Simulation summary

When an additional rhenium atom in the amorphous Ir45Ta55 matrix (starting positions at the largest voids, after relaxation, mean over sites) is calculated with PBEsol on r2SCAN geometries (remark: the same calculation in r2SCAN missed its lab check; a learned potential made the glass; single hops understate the barrier to diffusion), the smallest single-jump activation barrier is 1.59 eV.
We ran r2SCAN+rVV10 on the band of the rock of CH3 bonded to Ru (the lower in wavenumber of 2 such; one mode per cell) at the reacting site after the step InMe3 → InMe2* + Me* on ruthenium(0001) carrying a quarter monolayer of oxygen in hcp hollows, (2×2) (1.0 nm² supercell) (remark: such values missed their lab check in r2SCAN+rVV10; the product may have lower forms) and found that its harmonic vibrational frequency is 611 cm⁻¹ and its vibrational wavenumber in the harmonic approximation with hydrogen exchanged for deuterium is 460 cm⁻¹.